formula & symmetry & theory & spin-splitting energy ΔE (VB) [meV] & spin-splitting coefficient αVB [eV Å] & magnitude of the conduction-band spin splitting [meV] & spin-splitting coefficient α for conduction electrons [eV Å] \\
\hline
Ba3BiB3O9 & R-3, #148 & r²SCAN + spin-orbit coupling & 0.00 & 0.00 & 0.00 & 0.00 \\